At the DFT (r2SCAN) level, thallium monosulfide in Pnma, #62 shows a magnetic moment of 0.00 μB/atom.
At the r²SCAN+U level, K₂InCrCl₆ in R3̄m, #166 shows a density of 2.53 g/cm³ and an energy above competing phases of 70 meV/atom.
According to DFT (r2SCAN), ordered Na₀.₈Li₀.₂F in R3̄m, #166 has a density of 2.85 g/cm³, an energy above competing phases of 26 meV/atom and a cohesive energy of 4.00 eV/atom.
At the r²SCAN+U level, Li₃Fe₂O₅ in Cc, #9 shows a magnetic moment of 0.10 μB/atom.